Computed values

- C₁₄H₃₂Gd₂O₂₈ (space group P-1, No. 2): r2SCAN+rVV10 bulk modulus K 34 GPa
- Ag₂Al₃Sr (space group P6/mmm, No. 191): r2SCAN bulk modulus K 76 GPa
- Rb₂Ti₆O₁₃ (rubidium hexatitanate) (space group C2/m, No. 12): r2SCAN bulk modulus K 130 GPa
- B₆La₂Rh₉ (space group P6/mmm, No. 191): r2SCAN bulk modulus K 211 GPa
- Sc6C2AsSe3 (space group C2/m): r2SCAN bulk modulus K 105 GPa
- AuNbNiTi (space group P4mm, No. 99): r2SCAN bulk modulus K 180 GPa
- CaO₄Ti₂ (space group Pmmn, No. 59): r2SCAN+U bulk modulus K 125 GPa
- Pt₉VY₂ (space group P4/mmm, No. 123): r2SCAN bulk modulus K 203 GPa
- Ca2Zn4Ga3Al (space group P-4m2): r2SCAN bulk modulus K 66 GPa
- Gd₃O₇Sb (space group Cmcm, No. 63): r2SCAN bulk modulus K 165 GPa
- AuPSn₂ (space group R-3m, No. 166): r2SCAN bulk modulus K 78 GPa
- BiMgRu (space group P4/nmm, No. 129): r2SCAN bulk modulus K 79 GPa
- CoTaTi (space group Fmmm, No. 69): r2SCAN bulk modulus K 185 GPa
- AgTh₂ (space group I4/mcm, No. 140): r2SCAN bulk modulus K 74 GPa
- GaHf₂Pd (space group Amm2, No. 38): r2SCAN bulk modulus K 145 GPa
- trirutile-type F₆LiV₂: r2SCAN+U bulk modulus K 89 GPa